First-principles data

compound & case & functional & remark & reaction energy to the adsorbed products, relative to the separated reactants [eV] \\
\hline
amorphous MoO$_3$ surface bearing 4.1 OH groups per square nanometer, a model of the native oxide on Mo metal & reaction Ru(EtCp)2 → C14H17Ru* + H* (by C-H scission; Ru(EtCp)2 = bis(ethylcyclopentadienyl)ruthenium) at a full inhibitor layer of ethanol (bound by EtOH + OH* → C2H5O* + H2O; 3.4 per nm²), less one molecule per cell,, 1.46 nm² supercell & r²SCAN+rVV10 & not checked against measurements; one patch of a glass that a learned potential made & -1.28 \\
amorphous HfO2 with 6.7 OH per nm² & reaction O-H* + Hf(NMe2)4 → O-Hf(NMe2)3* + HNMe2 (Hf(NMe2)4 = tetrakis(dimethylamido)hafnium) at a full inhibitor layer of 1-octanethiol (bound by OctSH + OH* → C8H17S* + H2O; 4.2 per nm²), less one molecule per cell,, 1.19 nm² cell & ωB97M-V//r²SCAN+rVV10 & not checked against measurements; a surface atom is drawn up, over an unknown barrier; one patch of a glass that a learned potential made & 0.26 \\